Simulation summary

At the rev-vdW-DF2 level, the reaction TiCpCl3* → TiCpCl2* + Cl* on Al-terminated Al3Ti(110) shows a Ti-Cl distance in the transition state (breaking bond) of 3.10 Å, a magnitude of the transition state's imaginary frequency (rigid slab) of 79 cm-1, a net Bader charge on the adsorbate in the transition state of -1.00 e and a zero-point correction to the forward barrier of 0.00 eV.
At the rev-vdW-DF2 level, the reaction TiCpCl* → Ti(Cp)* + Cl* on Al-terminated γ-TiAl(110) shows a Ti-Cl distance in the transition state (breaking bond) of 3.38 Å, a magnitude of the transition state's imaginary frequency (rigid slab) of 66 cm-1, a net Bader charge on the adsorbate in the transition state of -0.40 e and a zero-point correction to the forward barrier of -0.02 eV.
According to rev-vdW-DF2, the reaction Ti(N(CH3)2)2Cl2* + Si* → Ti(N(CH3)2)2Cl* + SiCl* on Si-terminated C54-TiSi2(111) (remark: the barrier may be too low, as DFT didn't follow the whole path) has a Ti-Cl distance in the transition state (breaking bond) of 2.40 Å, a Cl-Si distance in the transition state (forming bond) of 2.61 Å, a magnitude of the transition state's imaginary frequency (rigid slab) of 88 cm-1, a net Bader charge on the adsorbate in the transition state of -1.12 e and a zero-point correction to the forward barrier of -0.04 eV.